{"formula": "monoclinic Li2OsO5", "sg": "Cc", "xc": "r²SCAN", "E_form [eV/atom]": -1.47}
{"formula": "orthorhombic LiCdPaS4", "sg": "Imma", "xc": "r²SCAN", "energy above hull (E_hull) [meV atom⁻¹]": 31, "atomisation energy per atom [eV/atom]": 4.41, "density [g cm⁻³]": 4.75, "ΔHf (incl. SOC) [eV/atom]": -1.443}
{"formula": "cubic Fr2TcBr6", "sg": "Fm-3m", "xc": "r2SCAN+rVV10", "n-type DOS effective mass [mₑ]": 3.1, "conduction-band effective DOS at 300 K [cm⁻³]": 1.4e+20, "energy separation to the next conduction band of the same spin [eV]": 0.07, "valence-band hole effective mass [mₑ]": 4.0, "mh* (DOS) [mₑ]": 5.1, "effective density of states in the valence band at 300 K [cm⁻³]": 2.9e+20}
{"formula": "orthorhombic LiPtInO4", "sg": "Imma", "xc": "r2SCAN + SOC", "SOC-induced valence-band spin splitting [meV]": 0.00, "k-linear spin-splitting coefficient of the valence band [eV Å]": 0.00, "SOC-induced conduction-band spin splitting [meV]": 0.00, "conduction-band spin-splitting coefficient α [eV Å]": 0.00}
{"formula": "rhombohedral Rb4NaF6", "sg": "R-3c", "xc": "HSE06", "computed band gap in one spin channel [eV]": 8.57}
{"formula": "monoclinic Th2CoAu", "sg": "P21/m", "xc": "r²SCAN", "Th–Co nearest-neighbor distance [Å]": 2.80, "shortest Au–Au distance [Å]": 2.97}
{"formula": "K2Zr(IO3)6", "sg": "R-3", "xc": "r²SCAN", "V/N [Å^3/atom]": 16.1}
{"formula": "orthorhombic Np2ClF6", "sg": "Immm", "xc": "r2SCAN+U", "net magnetization [μB per atom]": 0.78}
{"formula": "tetragonal Mn2FeNiN", "sg": "P4/mmm", "xc": "r²SCAN", "bulk resistivity times mean free path along the axis where the product is largest [×10⁻¹⁶ Ω m²]": 17.5, "current spin polarization [%]": 10}
{"formula": "Tb2ZnMnO6", "sg": "P21/c", "xc": "r2SCAN+U", "site-projected moment m(Mn), neglecting 4f moments [Bohr magnetons]": 2.62}
{"formula": "tetragonal La5Ir2AgIn2", "sg": "P4/mbm", "case": "193Ir Mössbauer parameters", "xc": "r²SCAN", "isomeric shift of iridium referred to Ir metal [mm/s]": 2.88}
{"formula": "cubic SrPdP", "sg": "P213", "xc": "r²SCAN", "colour parameter L*": 71, "CIELAB a*": 1, "CIELAB yellow-blue coordinate b*": 8, "CIELAB chroma C*": 8}
{"formula": "monoclinic Tl2PbI4", "sg": "C2/m", "xc": "r2SCAN + SOC", "SOC-induced valence-band spin splitting [meV]": 0.00, "k-linear spin-splitting coefficient of the valence band [eV Å]": 0.00, "SOC-induced conduction-band spin splitting [meV]": 0.00, "conduction-band spin-splitting coefficient α [eV Å]": 0.00}
{"formula": "tetragonal Gd2ReO5", "sg": "P4/n", "xc": "r²SCAN", "Re–O nearest-neighbor distance [Å]": 1.92, "Gd–O nearest-neighbor distance [Å]": 2.27}
{"formula": "RhPtZn4Ge2", "sg": "P-6m2", "xc": "r²SCAN", "average interband dielectric loss factor ε″ over the 800–2500 nm band": 20}
{"formula": "cubic LaYAuZn", "sg": "F-43m", "xc": "r²SCAN", "intensity reflection coefficient at 450 nm [%]": 54, "intensity reflection coefficient at 550 nm [%]": 47, "intensity reflection coefficient at 633 nm [%]": 52, "intensity reflection coefficient at 650 nm [%]": 52}
{"formula": "Zr6CoRh2", "sg": "Amm2", "xc": "r²SCAN", "density [g cm⁻³]": 7.72}
{"formula": "tetragonal ordered CaPt2In0.5Ga1.5", "sg": "P-4m2", "xc": "r²SCAN", "bulk resistivity times mean free path along the axis where the product is largest [×10⁻¹⁶ Ω m²]": 24.5}
{"formula": "monoclinic RbIrF5", "sg": "C2/c", "xc": "r²SCAN", "mean Bader atomic volume of rubidium [Å^3]": 25.3, "mean Bader atomic volume of iridium [Å^3]": 12.5, "mean Bader atomic volume of fluorine [Å^3]": 15.2}
{"formula": "Li2HfPd2", "sg": "I4/mmm", "xc": "r²SCAN", "average QTAIM charge of Li [e]": 0.85, "average QTAIM charge of Hf [e]": 1.68, "average QTAIM charge of Pd [e]": -1.69}
{"formula": "ZrNiIn", "sg": "P-62m", "xc": "r²SCAN", "computed band-gap energy [eV]": 0.00}
{"formula": "hexagonal MnNi3Ge2", "sg": "P63/mmc", "xc": "r²SCAN", "V/N [Å^3/atom]": 12.4}
{"formula": "tetragonal ScTi2AlC", "sg": "P4/mmm", "xc": "r²SCAN", "single-crystal elastic constant C11 [GPa]": 317, "single-crystal elastic constant C12 [GPa]": 73.4, "single-crystal elastic constant C13 [GPa]": 44.4, "single-crystal elastic constant C33 [GPa]": 302, "single-crystal elastic constant C44 [GPa]": 91.5, "single-crystal elastic constant C66 [GPa]": 107}
{"formula": "orthorhombic Mg3In3Sn2", "sg": "Pmmm", "xc": "r²SCAN", "hyperbolic bandwidth [eV]": 0.00, "average interband dielectric loss factor ε″ over the 800–2500 nm band": 57}
{"formula": "orthorhombic CaIr2Zn5", "sg": "Immm", "xc": "r²SCAN", "bulk resistivity times mean free path along the axis where the product is largest [×10⁻¹⁶ Ω m²]": 15.8}
{"formula": "VFe6Rh", "sg": "P4/mmm", "xc": "r²SCAN", "ε′(633 nm)": 0.51, "imaginary part of the dielectric function at 633 nm": 28}
{"formula": "monoclinic FeTa2Se6", "sg": "C2/m", "xc": "r2SCAN+rVV10", "ωp [eV]": 1.49, "rms electron group velocity at EF [×10⁵ m/s]": 3.24, "interconnect figure of merit ρλ [×10⁻¹⁶ Ω m²]": 83.3, "lowest Drude plasma frequency [eV]": 0.26, "maximum Drude plasma frequency [eV]": 2.47, "figure of merit ρλ along the optimal transport axis [×10⁻¹⁶ Ω m²]": 33.2}
{"formula": "NaCd2InO4", "sg": "I-42m", "xc": "r2SCAN shifted to the HSE06 gap", "refractive index in the long-wavelength limit": 1.99, "electronic dielectric constant": 3.95, "refractive index at a wavelength of 589 nm": 2.34, "Δn (long-wavelength limit)": 0.004, "Δn(589 nm)": 0.002, "optical absorption edge at 1 μm⁻¹ (direct transitions only) [eV]": 1.99}
{"formula": "trigonal C8HF7N2", "sg": "P32", "xc": "r2SCAN + SOC", "SOC-induced valence-band spin splitting [meV]": 0.00, "SOC-induced conduction-band spin splitting [meV]": 0.00}
{"formula": "tetragonal Na5YMo4O16", "sg": "I41/a", "xc": "r²SCAN", "energy above hull (E_hull) [meV atom⁻¹]": 0.0, "atomisation energy per atom [eV/atom]": 5.40, "density [g cm⁻³]": 3.82}
{"formula": "orthorhombic PrZn2", "sg": "Imma", "xc": "r²SCAN", "σ_abs/V for a small spherical nanoparticle in water at λ = 400–700 nm [μm²/μm³]": 20, "σ_abs/V for a small spherical nanoparticle in water at λ = 700–1350 nm [μm²/μm³]": 5.5}
{"formula": "orthorhombic SrYAuS3", "sg": "Cmcm", "xc": "r²SCAN", "electric field gradient Vzz at Sr [×10²¹ V/m²]": 2.15, "ηQ(Sr)": 0.42, "magnitude of the Sr quadrupole coupling constant [MHz]": 15.9, "highest NQR transition frequency for Sr [MHz]": 2.61, "electric field gradient Vzz at Y [×10²¹ V/m²]": 3.12, "ηQ(Y)": 0.02}